First-principles data

HSE06 hybrid DFT gives interstitial H at the interfaces of Si<sub>3</sub>N<sub>4</sub> on both polar surfaces of Al<sub>0.25</sub>Ga<sub>0.75</sub>N (5.4 Å into the amorphous Si3N4 from interface 2, the N face, (000-1), of Al0.25Ga0.75N against Si3N4, bonded to 1 N at charge +1, bonded to 1 Si at charge -1) (remark: one site in one model; a metastable level; includes a wider rearrangement of the stack; not converged with the cell's size; this method missed its lab check) a vertical transition level relative to the valence band maximum of Al<sub>0.25</sub>Ga<sub>0.75</sub>N, q = 0 → -1 of 3.28 eV, a reorganisation energy released in charge state -1 after vertical charge transition from 0 of 1.10 eV, a vertical transition level relative to the valence band maximum of Al<sub>0.25</sub>Ga<sub>0.75</sub>N, q = -1 → 0 of 1.32 eV, a reorganisation energy released in charge state 0 after vertical charge transition from -1 of 0.87 eV and a total mass-weighted displacement, 0/-1 of 2.0 amu^½ Å.